According to vdW-DF-C09, ordered Ta$_{0.5}$Nb$_{0.5}$RuCu$_2$ (space group Pmm2, #25) has a calculated band-gap energy of 0.00 eV.

At the HSE level, B2PAs (space group R3m) (+2.4% biaxial strain in the (10-10) plane, other dimensions held) shows a calculated band-gap energy of 1.58 eV.

According to MS0, ScBiOS$_2$ (space group P4/nmm, #129) has a calculated band-gap energy of 0.33 eV.

At the OFR2 level, ordered GeS$_{0.25}$Te$_{0.75}$ (space group R3m, #160) (biaxially strained by +1% in the (0001) plane, cell otherwise fixed) shows a calculated band-gap energy of 0.19 eV.